Simulation summary

Formula & Symmetry & Case & experimental value & Functional & Lattice constant a [Å] & Lattice constant c [Å] & Density [g/cm³] & Mean distance to the nearest neighbour [Å] & Shortest distance from Bi to its first shell of neighbours [Å] & Longest distance from Bi to its first shell of neighbours [Å] \\
\hline
CuBiS2 & P3m1 & at 4 GPa & CuBiS2 (emplectite, Pnma) at ambient pressure: density 6.38 g/cm³ & PBEsol & 3.705 & 7.134 & 6.593 & 2.334 & 2.733 & 2.744 \\